Simulation summary

Task: estimate the r2SCAN result for monoclinic CsTi₅O₈ (Pm, monoclinic).
Answer: bulk modulus 108 GPa

When MoO3 (orthorhombic MoO3 type, Pnma) is measured, the formation enthalpy is -180.3 kcal/mol, or -1.955 eV/atom (298 K).
Task: estimate the r2SCAN result for monoclinic MoO₃ (Cc, monoclinic).
Answer: ΔE_f -2.05 eV per atom

Task: estimate the r2SCAN result for tetragonal CaTh₄(AsO₄)₆ (I-4m2, tetragonal).
Answer: mass density 5.92 g cm⁻³, energy relative to competing phases 19 meV per atom and cohesive energy (E_coh) 5.65 eV per atom

Q: What does r2SCAN give for the (010) face of orthorhombic LaF₃ (Pnma, orthorhombic)?
A: The specific surface energy is 0.60 J/m^2.

Q: What does a search for surface states (r2SCAN) give for calcite-type InBO₃ (R-3c, rhombohedral) (face: (1 0 4), atoms: as cut)?
A: The calculated E_g(surface) is 2.57 eV.

Experimentally, ZnGa2Se4 (phase not stated) has a band gap of 2.2 eV (298 K, approximate; structure uncertain).
Q: What does r2SCAN+rVV10 give for monoclinic ZnGa₂Se₄ (C2, monoclinic)?
A: The calculated band gap E_g is 1.85 eV.

Task: estimate the HSE06 result for monoclinic Cs₆Tl₂YTe₄F₂₃ (C2/m, monoclinic).
Answer: calculated band gap E_g 3.63 eV

Q: What does r2SCAN give for Sc4Zr2Ti3Al19 (Pmmm)?
A: The bulk modulus is 102 GPa.